Simulation summary

Formula; Space group; System; Method; Result
MnNi₃; I4/mmm, tetragonal; (100) face, d_slab = 8.8 Å; PET-OMat-S (machine-learned potential); E_surf 2.34 J m-2
Y₃Ni₂Zn; P4/mmm, tetragonal; neutral Hᵢ, calculated in a cell of 24 atoms; r²SCAN; density of states within about 0.4 eV of the Fermi energy 0.612 states/eV per atom